Q: What does HSE06 give for the Sb(Ge) defect (8-fold site) in tetragonal Ca5Ge3 (#140) (substituted fraction x = 1/12)?
A: The substitution energy is -1.55 eV.

Q: What does GGA-PBEsol give for the Zn(Co) defect in tetragonal Fe2CoPd9 (#123) (substituted fraction x = 1/4)?
A: The substitution energy is -1.65 eV.

Task: estimate the r2SCAN+SOC result for Si substituting for Ga in Sc10Ga3As3 (P-62m) (1 in 6) (remark: doubtful: it includes the strain energy of another functional's geometry).
Answer: substitution energy -0.51 eV

Task: estimate the SCAN+rVV10 result for the As(Te) defect (site 1 of 4) in trigonal HfTiSe2Te2 (#156) (substituted fraction x = 1/12) (remark: doubtful: it includes the strain energy of another functional's geometry).
Answer: substitution energy 0.61 eV

Task: estimate the SevenNet-l3i5 (machine-learned potential) result for the B(C) defect in orthorhombic Hf3CSb (#63) (substituted fraction x = 1/6) (remark: doubtful: it relaxed to a cell whose proportions differ from the given one's by over 8%).
Answer: substitution energy 0.63 eV

Q: What does r²SCAN give for the Cu(Ni) defect in monoclinic MnFe4Pt3Ni2 (#12) (substituted fraction x = 1/6)?
A: The substitution energy is 0.35 eV.

Task: estimate the LDA result for Sn substituting for Al (next to 3 Ni and 3 Pd) in Zr2PdNi3Al2 (P3m1) (1 in 8) (remark: doubtful: it includes the strain energy of another functional's geometry).
Answer: substitution energy 0.45 eV

Task: estimate the AM05 result for the Ir(Cd) defect in wurtzite CdS (substituted fraction x = 1/18) (remark: doubtful: it includes the strain energy of another functional's geometry).
Answer: substitution energy 3.71 eV

Task: estimate the GGA-PBEsol result for the Mg(Zn) defect in trigonal ScCo2ZnGe2 (#164) (substituted fraction x = 1/6).
Answer: substitution energy 0.05 eV

Q: What does r²SCAN give for the Fe(Ni) defect in cubic TaNi4Cu (#216) (substituted fraction x = 1/16)?
A: The substitution energy is 0.57 eV.

Task: estimate the HSE06 result for the Sr(In) defect in antiperovskite Sc3InN (#221) (substituted fraction x = 1/8) (remark: doubtful: it includes the strain energy of another functional's geometry).
Answer: substitution energy 6.54 eV

Q: What does HSE06 give for Te substituting for S (site 1 of 3) in Pb2SSe (Pm) (1 in 12)?
A: The substitution energy is 0.29 eV.

Task: estimate the HSE06 result for Si substituting for Ga in Ba2Mg2Ga (P-1) (1 in 6).
Answer: substitution energy 0.10 eV

Q: What does r²SCAN give for Cu substituting for Te in alpha-TeO2 (P41212) (1 in 16)?
A: The substitution energy is 3.64 eV.

Q: What does r2SCAN+SOC give for the In(Ge) defect in tetragonal LuCo2Ge2 (#139) (substituted fraction x = 1/10)?
A: The substitution energy is 1.72 eV.

Q: What does r2SCAN+D3(BJ)-ATM give for Br substituting for Te (site 1 of 4) in In8Te4Se3S (P3m1) (1 in 12) (remark: doubtful)?
A: The substitution energy is 0.23 eV.

Q: What does r2SCAN+rVV10 give for the Pt(Ir) defect (site 2 of 2) in trigonal SrIr2P2 (#145) (substituted fraction x = 1/18)?
A: The substitution energy is 0.38 eV.

Q: What does GGA-PBEsol give for Ag substituting for Fe (next to 8 Fe) in Fe3Al (Fm-3m) (1 in 24)?
A: The substitution energy is 1.67 eV.

Q: What does r2SCAN+D3(BJ) give for the Te(I) defect (next to 1 Ca and 2 Sr) in monoclinic SrCaI4 (#10) (substituted fraction x = 1/16)?
A: The substitution energy is 2.62 eV.

Task: estimate the HSE06 result for the Zr(Mo) defect (6-fold site) in monoclinic Mo5Si3 (#15) (substituted fraction x = 1/20).
Answer: substitution energy 0.16 eV

Task: estimate the PET-OMat-S (machine-learned potential) result for the Ga(Pt) defect in tetragonal IrCo2Pt (#129) (substituted fraction x = 1/8).
Answer: substitution energy -0.76 eV

Task: estimate the LDA result for the Zn(Al) defect in B2 CoAl (substituted fraction x = 1/16) (remark: doubtful: it includes the strain energy of another functional's geometry).
Answer: substitution energy 1.07 eV

Task: estimate the PET-OMat-S (machine-learned potential) result for the Sc(Zr) defect (11-fold site) in trigonal Zr6AuBi2 (#157) (substituted fraction x = 1/18).
Answer: substitution energy -0.19 eV

Task: estimate the r²SCAN result for In substituting for Zn in AgZn2MnS4 (I-42m) (1 in 8).
Answer: substitution energy -0.40 eV

Q: What does SevenNet-l3i5 (machine-learned potential) give for Ti substituting for Mo in SrMo6Se8 (R-3) (1 in 12)?
A: The substitution energy is -1.52 eV.

Task: estimate the HSE06 result for the Hf(Nb) defect (16-fold site) in rhombohedral Be3Nb (#166) (substituted fraction x = 1/12) (remark: doubtful: it includes the strain energy of another functional's geometry).
Answer: substitution energy 0.61 eV

Q: What does r²SCAN give for the Si(Ga) defect (site 2 of 3) in orthorhombic MgLa2Zn3Ga4 (#21) (substituted fraction x = 1/12)?
A: The substitution energy is 0.35 eV.

Task: estimate the LDA result for the Pd(Ru) defect in rhombohedral VRuCoSi3 (#160) (substituted fraction x = 1/4) (remark: doubtful: it includes the strain energy of another functional's geometry).
Answer: substitution energy -0.06 eV

Q: What does GGA-PBEsol give for the Ag(In) defect (11-fold site) in tetragonal CaPtIn5 (#123) (substituted fraction x = 1/20)?
A: The substitution energy is 0.29 eV.

Task: estimate the r²SCAN result for the Cd(Zn) defect (site 6 of 6) in trigonal ZnO (#156) (substituted fraction x = 1/18).
Answer: substitution energy 1.13 eV

Task: estimate the r²SCAN result for Hf substituting for Ti in TiV3 (Fm-3m) (1 in 8).
Answer: substitution energy 0.47 eV

Q: What does PET-MAD-S 1.6 (machine-learned potential) give for the P(Se) defect in hexagonal Y2TeSe (#194) (substituted fraction x = 1/8)?
A: The substitution energy is -0.26 eV.